Formula; Symmetry; System; Theory; Remark; Result
tetragonal Ge1 Mg1 Sr1; P4/nmm, No. 129; -; r²SCAN; -; bulk modulus K 44 GPa
InOCl/ZrSe₃ heterobilayer; -; -; HSE06 with r2SCAN's spin-orbit shift; -; "calculated energy gap of the bottom layer 1.22 eV; calculated energy gap of the top layer 4.25 eV"
orthorhombic Co2 Sc6 Si1; Immm, No. 71; -; r²SCAN; -; volume 19.0 Å3/atom
rhombohedral LiCoO₂(10-14)/orthorhombic AlInN₂(100) [wurtzite (11-20)]; -; -; r2SCAN+rVV10 with HSE06 band edges; -; "valence band offset ΔEv (positive if lower in the substrate) -0.526 eV; conduction band offset ΔEc (positive if lower in the substrate) 1.21 eV"
junction between InₓAl₁₋ₓP (x = 0.875) and MgS₁₋ₓTeₓ (x = 0.4375) on InP(110); -; -; HSE06 with spin–orbit coupling; -; "valence band offset ΔEv (positive if lower in the second layer) 0.465 eV; calculated energy gap of the first layer 1.54 eV; calculated energy gap of the second layer 2.82 eV"
rhombohedral LaCuO₂(01-12)/tetragonal BaZrN₂(001) interface; -; -; r2SCAN+rVV10; -; "ideal work of separation (W_sep) 0.576 J/m2; shortest nearest-neighbor distance across the interface 2.73 Å; interface dipole potential step ΔV 0.988 eV"
trigonal CaZn₂P₂(0001)/cubic MgO(100) interface; -; -; r2SCAN+rVV10; -; "ideal work of separation (W_sep) 0.576 J/m2; shortest nearest-neighbor distance across the interface 2.13 Å; interface dipole potential step ΔV 1.12 eV"
Cmc21 Ag2GeS3(010) on Fd-3m Si(111); -; -; r2SCAN+rVV10 with HSE06 band edges; -; "valence band offset ΔEv (positive if lower in the substrate) -0.0471 eV; conduction band offset ΔEc (positive if lower in the substrate) 0.458 eV"
R-3m CuInO2(01-12) on P63mc CdS(10-10); -; -; r2SCAN+rVV10 with HSE06 band edges; -; "valence band offset ΔEv (positive if lower in the substrate) 0.817 eV; conduction band offset ΔEc (positive if lower in the substrate) 0.312 eV"
orthorhombic CuTe(001)/tetragonal GeO₂(100) interface; -; -; r2SCAN+rVV10; -; "shortest nearest-neighbor distance across the interface 3.32 Å; interface dipole potential step ΔV -1.17 eV"
Nb(110)/S-terminated Ti₂SC(0001); -; -; r2SCAN+rVV10; -; "separation work 3.40 J/m2; adhesion work (no more than twice the surface energy of the metal) 3.40 J/m2; angle of contact 68.2 degrees; interface spacing 1.99 Å"
hexagonal WS₂(0001)/cubic Si(100); -; -; r2SCAN+rVV10 with HSE06 band edges; -; "valence band offset ΔEv (positive if lower in the substrate) -0.468 eV; conduction band offset ΔEc (positive if lower in the substrate) -0.0801 eV"
Pm-3m SmRh(111) on P63/mmc WSe2(0001); -; -; r2SCAN+rVV10; -; "shortest nearest-neighbor distance across the interface 2.36 Å; interface dipole potential step ΔV -0.333 eV"
In0.5Ga0.5P/In0.375Al0.625As on GaAs(001); -; -; HSE06 with spin–orbit coupling; -; "conduction band offset ΔEc (positive if lower in the first layer) 0.0635 eV; valence band offset ΔEv (positive if lower in the second layer) -0.289 eV; calculated energy gap of the first layer 1.94 eV; calculated energy gap of the second layer 1.72 eV"
Mg2AsN3; Cmc21; -; r²SCAN; -; "crystal density 3.83 g cm⁻³; formation energy with respect to competing phases -139 meV per atom; E_coh per atom 4.10 eV atom⁻¹"
F-43m GaSb(110) on Fm-3m Li2Se(110), fit 2; -; -; r2SCAN+rVV10; -; "ideal work of separation (W_sep) 0.348 J/m2; shortest nearest-neighbor distance across the interface 2.59 Å; interface dipole potential step ΔV 1.18 eV"
HfZr3; P63/mmc; -; r²SCAN; -; volume 23.2 Å3/atom
hexagonal Al1 C3 Ti4; P6₃/mmc, No. 194; temperature: 1600; PET-MAD, by classical dynamics; -; average coefficient of linear thermal expansion between 300 K and 1600 K from MD simulations using a universal machine-learning potential 8.5 ×10⁻⁶ K⁻¹
Fd-3m Si(111) on C2/m Sc2Si2O7(010), fit 3; -; -; r2SCAN+rVV10 with HSE06 band edges; -; "valence band offset ΔEv (positive if lower in the substrate) 4.32 eV; conduction band offset ΔEc (positive if lower in the substrate) -0.948 eV"
cubic Pd(110)/cubic BP(110) interface; -; -; r2SCAN+rVV10; -; "shortest nearest-neighbor distance across the interface 2.10 Å; interface dipole potential step ΔV -0.594 eV"
Fm-3m Cu(111) on Pnma LaAsTe(101); -; -; r2SCAN+rVV10; -; "shortest nearest-neighbor distance across the interface 2.57 Å; interface dipole potential step ΔV 1.13 eV"
orthorhombic Rb₂Se₃(010)/cubic LaN(100) interface; -; -; r2SCAN+rVV10; -; "ideal work of separation (W_sep) 0.703 J/m2; shortest nearest-neighbor distance across the interface 1.92 Å; interface dipole potential step ΔV -0.00967 eV"
orthorhombic InS(100)/cubic Si(110) interface, lattice match 3; -; -; r2SCAN+rVV10; -; "ideal work of separation (W_sep) 1.11 J/m2; shortest nearest-neighbor distance across the interface 2.14 Å; interface dipole potential step ΔV 0.449 eV"
NiAl deposited on In₂AsP(001); -; -; r²SCAN; -; interfacial energy σ 1.18 J/m2
MgBr₂/CdI₂ heterobilayer; -; -; HSE06 with r2SCAN's spin-orbit shift; -; "calculated energy gap of the bottom layer 3.12 eV; calculated energy gap of the top layer 5.90 eV"
Im-3m Nb(110) on C2/c Ta2O5(100); -; -; r2SCAN+rVV10; this method failed a lab check: work of separation; ideal work of separation (W_sep) 2.28 J/m2
cubic Cu(100)/cubic CaO(100) interface; -; -; r2SCAN+rVV10; -; "shortest nearest-neighbor distance across the interface 2.16 Å; interface dipole potential step ΔV 2.18 eV"
trigonal PdTe₂(0001)/rhombohedral NiS(02-21) interface; -; -; r2SCAN+rVV10; -; "ideal work of separation (W_sep) 0.862 J/m2; shortest nearest-neighbor distance across the interface 2.47 Å; Φ(film) − Φ(substrate) -0.456 eV"
I-43m Li3NbO4(110) on R-3m KErS2(10-14), fit 2; -; -; r2SCAN+rVV10; -; "ideal work of separation (W_sep) 0.746 J/m2; shortest nearest-neighbor distance across the interface 2.27 Å; interface dipole potential step ΔV -0.501 eV"
tetragonal AgInTe₂(110)/rhombohedral KLuS₂(10-11); -; -; r2SCAN+rVV10 with HSE06 band edges; -; "valence band offset ΔEv (positive if lower in the substrate) 1.30 eV; conduction band offset ΔEc (positive if lower in the substrate) -1.18 eV"
WSe2 on BiI3; -; -; HSE06 with r2SCAN's spin-orbit shift; -; "calculated energy gap of the bottom layer 2.16 eV; calculated energy gap of the top layer 1.72 eV"
Ge/Si0.03125Ge0.96875 on Si0.75Ge0.25(110); -; -; HSE06 with spin–orbit coupling; -; "conduction band offset ΔEc (positive if lower in the first layer) -0.00290 eV; valence band offset ΔEv (positive if lower in the second layer) 0.0413 eV; calculated energy gap of the first layer 0.432 eV; calculated energy gap of the second layer 0.471 eV"